Computed values

crystal, space group, case, theory, remark, result
amorphous InGaZnO4 with 6.9 OH per nm², -, "reaction [C6H6N]* + MoO2Cl2 → Cl* + [C6H6N]MoO2Cl at a full inhibitor layer of aniline (bound by aniline + OH* → C6H6N* + H2O; 4.3 per nm²), less one molecule per cell,, 1.16 nm² cell, gas at 10 Pa", transition-state theory on rev-vdW-DF2//r2SCAN+rVV10, not checked against measurements; an unconfirmed saddle; one patch of a glass that a learned potential made; the slab has a lower form; with estimated vibrations, Arrhenius activation energy of the surface reaction starting from the adsorbed state at 400 °C 0.91 eV; log10(k/s⁻¹) from the adsorbed state at 400 °C 6.4; decadic logarithm of the reaction probability per incident molecule at 400 °C -5.7
"aluminum (100) surface, bare before adsorption, with 18.9 × 10¹⁴ Cl atoms/cm² adsorbed", -, "removal of one surface atom as AlCl2(g), surface area of 1.27 nm² per cell", rev-vdW-DF2//r2SCAN+rVV10, "not checked against measurements; a rebuilt layer, which a real surface needn't reach; an upper bound", "energy required for removal at the least strongly held site found, any ligands being taken from the surface 1.36 eV"
N on O's site in amorphous In-Zn oxide (In:Zn = 5:1), -, "at an O site originally bonded to Zn at 1.93 Å, In at 2.10 Å, In at 2.14 Å", r2SCAN, "a learned potential made the glass; not checked against measurements, and a related check on crystals missed; a single hole may be bound too weakly; one site in one model", donor ionization energy (+/0) -0.09 eV; trap level E_t − E_v (+/0) 1.03 eV
Al-W compound Al5W, "P6322, No. 182", 0.2 at% Al above stoichiometry, RPBE + dilute-defect thermodynamics, the same calculation in r2SCAN missed its lab check on diffusion in compounds; a lower path may exist, effective activation energy for diffusion along c via the W antisite-vacancy pair at 300 °C (formation + migration) 6.34 eV
gas-phase reaction CH3C(O)OH + Si(OCH3)(OSiH3)3 → CH3OH + Si(OSiH3)3(OC(O)(CH3)), -, second reactant: a molecular model of a methoxy group; surface modeled: silica, ωB97M-V//ωB97X-D3(BJ), not checked against measurements, "ΔH of reaction at 298 K 2.2 kJ/mol; Δ_rG(100 °C, 1 bar) 13.7 kJ/mol; Δ_rG(200 °C, 1 bar) 15.8 kJ/mol; Δ_rG(300 °C, 1 bar) 17.6 kJ/mol; Δ_rG(400 °C, 1 bar) 19.3 kJ/mol"
"thermal ALD of Ru on Ru(0001) from Ru(cymene)(chd), then O2, then CH3OH", -, "doses: 10 Pa for 2 s then 100 Pa for 10 s then 100 Pa for 10 s, with 5 s purges, chd: 1,3-cyclohexadiene, cymene: p-cymene", a mean-field microkinetic model on r2SCAN+rVV10//rev-vdW-DF2 (worse than guessing on published processes), "this model missed its lab check; the model has no sink for the precursor's carbon, so any that stays limits growth", low-temperature edge of the ALD window for temperatures scanned from 50 to 400 °C 200 °C
wet-etch step in which HF in water breaks the Ge-O bond of the GeO2 cluster model GeF3-OGe(OH)3, -, "3 additional explicit water molecules, 1 M etchant, associative mechanism", ωB97M-V/SMD//B3LYP-D4, this method missed its lab check, gas-phase electronic contribution to the activation free energy at 25 °C -24.3 kJ/mol; continuum solvation contribution to the Gibbs energy of activation at 25 °C 56.8 kJ/mol; ZPE contribution to ΔG‡ at 25 °C -0.3 kJ/mol; thermal enthalpy component of the free energy barrier at 25 °C -1.5 kJ/mol; entropic contribution (−TΔS‡) to the Gibbs free energy of activation at 25 °C 2.1 kJ/mol
bare Ir(111), -, "Cl atom (in BCl2; bonded to B, and to Ir of the surface) of reacted BCl3 (split into BCl2 (on Ir) and Cl (on Ir)), coverage 0.98 per nm²", r2SCAN+rVV10, other products may be lower, interatomic distance between bonded Cl and B atoms 1.87 Å; adsorbate–surface Cl–Ir bond length 2.51 Å; height above the topmost non-hydrogen atom of the adsorbate-free surface 2.5 Å